Computed values

According to HSE06 ΔSCF, a Zr atom (bonded to 5 O at 2.01 to 2.12 Å; 3.6 Å from the defect's centre; 0.8 Å into the amorphous ZrO2 from the interface) at an O vacancy (charge +2; 4.1 Å into the amorphous ZrO2 from the interface) in a stack of amorphous ZrO2 on amorphous Al2O3 (remark: atoms' shifts narrowly missed their lab check; one small model of the interface; includes a wider rearrangement of the stack) has an E_B − ⟨E_B⟩ for Zr 3d (average taken inside the amorphous ZrO2 without the defect) of 0.66 eV.
According to r²SCAN ΔSCF on HSE06 geometries, a Zr atom (bonded to 6 O at 2.06 to 2.21 Å and 1 F at 2.07 Å; bonded to the added F; 1.6 Å into the orthorhombic Hf0.5Zr0.5O2 from the interface) at an O vacancy with added F (charge +1; 0.7 Å into the orthorhombic Hf0.5Zr0.5O2 from the interface) in a stack of orthorhombic Hf0.5Zr0.5O2(100) on amorphous SiO2 (remark: atoms' shifts narrowly missed their lab check; one small model of the interface; the alloy is an ordered stand-in) has a Zr 3d BE shift vs. the same atom without the defect of 0.79 eV.